DFT results

β-Ga2O3 [C2/m], vacancy of Ga next to interstitial H, charge -1, spin 1/2, on the Ga site with 4 O at a mean 1.84 Å, about Cs symmetry, nucleus: Ga with 6 O at 1.95 to 2.05 Å, part of the defect, 3.66 Å from the atom with the most spin | PBEsol on HSE06 geometries | CQ(⁶⁹Ga): 18.0 MHz | net unpaired spin inside the atomic Voronoi polyhedron: -0.001 electrons
B-Ta2O5 [C2/c], Be on Ta's site | DD-RSH-CAM (remark: this charge state isn't settled) | nearest-neighbor Be-O distance (charge state -3): 1.52 Å | Δr(Be) from the lattice site, q = -3: 0.94 Å
Ag_Ni defect 0.7 Å beneath the Si-terminated (111) surface of NiSi2, structural relaxation displaces silver from the site | RPBE on rescaled rev-vdW-DF2 geometries (remark: the same calculation in rev-vdW-DF2 missed its lab check on pure metals; reference state: metastable, as a structure with a displaced host atom lies lower) | E_segr from a like site at 3.8 Å depth to this site (negative if exothermic): -1.28 eV
reaction Hf(N(CH3)2)3N* → Hf(N(CH3)2)2N* + N(CH3)2* on Hf/N-terminated HfN(100) | r2SCAN+rVV10//rev-vdW-DF2 (remark: the same calculation in rev-vdW-DF2 missed its lab check; the program warned about an electronic state) | forward barrier Ea,fwd, referenced to the adsorbed reactant: 1.19 eV
OH-covered SiO2 (0001) surface (α-quartz model) with 9.7 silanediol-type hydroxyls per nm², counted as OH, etch step (*O)2SiF2 + HF(g) → (*O)SiF3 + *OH (HF breaking the Si-O back bond, with a neighbouring group of the surface as the proton's relay), lateral cell area of 1.44 nm² | RPBE//r2SCAN+rVV10 (remark: r2SCAN+rVV10 missed its lab check on barriers; a higher saddle may lie on the way; the saddle covers only a later part of the step; the saddle covers only part of the step) | reverse barrier: 0.76 eV
diffusion of the Al self-interstitial along the (211) twin boundary in θ-CuAl2 | r2SCAN (remark: not checked against measurements; the defect's lowest form includes an antisite, and might come apart) | ΔE_seg (reference: same defect in bulk CuAl2, negative = segregation favored): -0.74 eV
amorphous form of InGaZnO4, O atom (bonded to 1 In, 2 Ga and 1 Zn; 3.41 Å from the defect) at interstitial H (charge -1; as a hydroxyl; nearest metals Zn at 2.5 Å, Zn at 2.5 Å, Ga at 2.7 Å, In at 2.9 Å and Ga at 3.0 Å) | LAK on r2SCAN geometries (remark: such values missed their lab check; a learned potential made the glass; it may ionize in a larger cell; metals trap two of the electrons, and in HSE06 such forms are almost never as stable as charge +1) | ¹⁷O QCC (C_Q): -3.00 MHz
amorphous In-Zn oxide (In:Zn = 2:1), In atom (bonded to 5 O; 3.16 Å from the defect) at an O vacancy holding one H (charge -1; as H on metal; the missing O was bonded to 3 In and 1 Zn; nearest metals In at 1.8 Å, In at 2.0 Å, Zn at 2.1 Å, In at 3.2 Å and In at 3.4 Å) | HSE06 on r2SCAN geometries (remark: such values missed their lab check, which had only other elements; a learned potential made the glass; it may ionize in a larger cell; metals trap two of the electrons, and in HSE06 such forms are almost never as stable as charge +1; includes a lasting rearrangement of the glass; the sign means little, as η is near 1) | C_Q (e²qQ/h) of ¹¹⁵In: -341 MHz